Calculated properties

formula, functional, remark, result
Fm-3m KF(100) on P4/nmm Ba2OTe(001), r2SCAN+rVV10, -, work of separation 0.378 J/m²; shortest distance across 2.75 Å; interface dipole -1.21 eV
hexagonal BN (0001)/Cu2O (110), r2SCAN+rVV10, -, work of separation 0.654 J/m²; shortest distance across 2.05 Å; interface dipole -1.23 eV
Al(001) on MgAl2O4(001) (spinel structure), r2SCAN+rVV10, this method failed a lab check: a work of adhesion's change between two substrates, work of separation 0.590 J/m²; work of adhesion (at most twice the metal's surface energy) 0.589 J/m²; contact angle 121 degrees
ZrO2 (−111) (baddeleyite structure) with a Nb (110) overlayer, r2SCAN+rVV10, this method failed a lab check: a work of adhesion's change between two substrates, work of separation 2.00 J/m²; work of adhesion (at most twice the metal's surface energy) 2.00 J/m²; contact angle 101 degrees
"IrO2 (110)/BaF2 (111), fit 2", r2SCAN+rVV10, this method failed a lab check: work of separation, work of separation 1.37 J/m²
"NaBr (100)/CsCl (110), fit 2", r2SCAN+rVV10, -, work of separation 0.211 J/m²; shortest distance across 2.84 Å; interface dipole 0.762 eV
F-43m BP(110) on F-43m BN(110), r2SCAN+rVV10, -, work of separation 1.04 J/m²; shortest distance across 1.70 Å; interface dipole 0.341 eV
Re(0001) on W-ended WC(0001) (tungsten carbide structure), r2SCAN+rVV10, -, work of separation 5.76 J/m²; work of adhesion (at most twice the metal's surface energy) 5.76 J/m²; contact angle 37.1 degrees; spacing 2.31 Å
NbAs2 (001)/CaO2H2 (0001), r2SCAN+rVV10, this method failed a lab check: work of separation, work of separation 0.991 J/m²
P-3m1 Sc2C(01-11) on Imma SiB3(010), r2SCAN+rVV10, this method failed a lab check: work of separation, work of separation 3.00 J/m²
SrO (100)/CdCN2 (01-12), r2SCAN+rVV10, -, work of separation 0.582 J/m²; shortest distance across 2.29 Å; interface dipole -0.959 eV
P42/mnm MgF2(110) on Pnma TcP3(100), r2SCAN+rVV10, -, work of separation 0.219 J/m²; shortest distance across 2.44 Å; interface dipole -0.0746 eV
Fm-3m LiF(100) on Cmce Ba2PdF6(100), r2SCAN+rVV10, -, work of separation 0.402 J/m²; shortest distance across 1.87 Å; interface dipole 0.0759 eV
"TaC (100)/Pb (111), fit 2", r2SCAN+rVV10, -, work of separation 1.07 J/m²; shortest distance across 2.69 Å; contact potential -0.0436 eV
In (110)/monoclinic ZrO2 (11-1), r2SCAN+rVV10, this method failed a lab check: work of separation, work of separation 0.570 J/m²
RbCl (100)/TlSbTe2 (10-14), r2SCAN+rVV10, -, work of separation 0.313 J/m²; shortest distance across 3.25 Å; interface dipole -0.963 eV
TmIn3 (100)/AlN (10-10), r2SCAN+rVV10, this method failed a lab check: work of separation, work of separation 1.72 J/m²
YZn (100)/cubic ZnS (100), r2SCAN+rVV10, this method failed a lab check: work of separation, work of separation 2.72 J/m²
K (110)/TiW (110) [bcc (110)], r2SCAN+rVV10, -, work of separation 1.07 J/m²; shortest distance across 3.36 Å; contact potential -2.19 eV
MoO3 (100)/ZnSe (110), r2SCAN+rVV10, -, work of separation 0.277 J/m²; shortest distance across 2.15 Å; interface dipole 0.398 eV
F-43m ZnSe(110) on Fd-3m ZnAl2O4(110), r2SCAN+rVV10, -, work of separation 1.02 J/m²; shortest distance across 1.96 Å; interface dipole 0.261 eV
RbCl (100)/HfSiO4 (110), r2SCAN+rVV10, -, work of separation 0.313 J/m²; shortest distance across 2.64 Å; interface dipole -1.72 eV
NaBr (100)/Cs2O (0001), r2SCAN+rVV10, -, work of separation 0.162 J/m²; shortest distance across 3.77 Å; interface dipole 0.226 eV
Pm-3m PrMg(100) on Fm-3m Cu(100), r2SCAN+rVV10, -, work of separation 2.33 J/m²; shortest distance across 2.78 Å; contact potential -1.99 eV